Compound	Space group	Case	Functional	Result	lab value
scheelite-type BaWO4	I41/a	-	rSCAN	volume 16.7 Å3/atom	-
wurtzite BP	P63mc	under biaxial strain of +0.8% in the (11-20) plane	DFT-PBEsol	conduction-band effective mass 0.34 m_e	unstrained BP (zincblende, F-43m): electron mass 0.67 m_e (300 K)